Formula & Space group & Method & Remark & Enthalpy of mixing ΔH$_{mix}$ from the C2/m end members Nb$_{2}$O$_{5}$ and V$_{2}$O$_{5}$ [meV atom⁻¹] \\
\hline
NbVO5 & P-1 & PET-OMAD-S (machine-learned potential) & doubtful: the cell and its end members may not have kept one structure & 22.19 \\
NbO$_{10}$V$_{3}$ & P1, triclinic & mBEEF & doubtful: it includes the strain energy of another functional's geometry & 23.21 \\